Calculated properties

According to HSE06 on r2SCAN+rVV10 geometries, Zn/Hf co-substituted wurtzite GaN with cation-site fractions of 4.17% Zn and 4.17% Hf (σ = 0, Ga44Zn2Hf2N48 SQS (one configuration), lowest path found for P reversal of 48 f.u., no constraint on the path) has a calculated band-gap energy (at the transition state) of 2.93 eV.

At the PBEsol on r2SCAN geometries level, the Mn_N defect in cubic tungsten mononitride (space group Pm-3m, #221) (remark: not checked against measurements) shows a dissolution energy of Mn with bulk Mn and N2 as reference states of 1.73 eV.

According to r2SCAN+rVV10, monoclinic (P21/c) ZrO2 with Ge on 6.25% of the cation sites and uncompensated vacancies on 1.56% of the O sites (stress-free, one quasi-random Zr30Ge2O63 cell) has a mean Ge charge state from Bader partitioning, positive for electron loss of 1.95 e, a mean Zr charge state from Bader partitioning, positive for electron loss of 2.68 e and a mean O charge state from Bader partitioning, positive for electron loss of -1.34 e.

At the ωB97M-V/SMD//B3LYP-D4 with no outer waters level, the [Fe(C3H7NO2)(OH)(H2O)4]²⁺ complex in water (octahedral, sextet, ligand bound by 1 carboxyl O, protonated at amine N; ligand, in any protonation state: β-alaninate) shows a HOMO energy of -10.637 eV, a lowest unoccupied MO energy (orbital may be spatially diffuse) of -1.317 eV, an implicit solvation energy of -933.7 kJ/mol and a dipole moment relative to the centre of mass of 21.16 D.

At the harmonic transition-state theory on r2SCAN+rVV10//rev-vdW-DF2 level, the reaction Sc(CH3NC(CH3)NCH2)* → Sc* + CH3NC(CH3)NCH2* on Al/Sc-terminated Al3Sc(111) precovered with 12.1 N per nm² (A = 1.16 nm²) (remark: the same calculation in rev-vdW-DF2 missed its lab check on clean surfaces' barriers; the surface itself rearranges; the layer rearranges into a higher form than its reference, and a lower one may exist; the layer has a lower arrangement that the search missed; counts from the reactant's rearranged layer; the top may be too high, as its layer is in a higher form than the reactant's; may include a further rebuilding of the surface; only an estimate, as no saddle converged) shows a log10 of the reverse rate constant in s⁻¹ at 300 °C, per site at unit coverages of -5.2.

At the optB88-vdW//rev-vdW-DF2 level, the ligand dissociation step AlH(Me-amd)(ad) → AlH(ad) + Me-amd(ad) on the Al/Co-terminated (110) face of CoAl (Me-amd: N,N'-dimethylacetamidinate) (remark: the same calculation in rev-vdW-DF2 missed its lab check) shows an activation energy from the adsorbed reactant of 1.20 eV.

At the r2SCAN+rVV10 level, a C atom (in a molecule with no bond to the surface; bonded to 2 O and C) of intact adsorbed acetic acid on Si(100)-(2×1), with one OH and one H on each dimer, and every OH on the same side of the row (coverage 0.85 per nm²) (remark: at best metastable, as a reacted form is lower) shows a shortest C-O bond distance of 1.22 Å, a distance from C to its farthest bonded O neighbor of 1.32 Å, a C-C bond distance of 1.50 Å and a vertical distance above the highest heavy atom of the adsorbate-free surface of 1.3 Å.

According to LDA on r2SCAN+rVV10 geometries, a shorted capacitor of polar (Pca21) Hf0.5Zr0.5O2 (001) between O-ended IrO2(100) electrodes (8 cation planes thick, ordered alloy, rutile IrO2 strained to fit the film, abrupt single-domain model, polarization counted from cubic fluorite) (remark: not checked against measurements; the film became distorted at an interface) has an E_z in the film (+z along the out-of-plane polarization) of -9.1 MV/cm.